First-principles data

compound & space group & method & volume [Å³ per atom] \\
\hline
cubic Ca$_4$Ag$_{16}$BiSb$_3$ & P-43m, #215 & PBEsol & 20.4 \\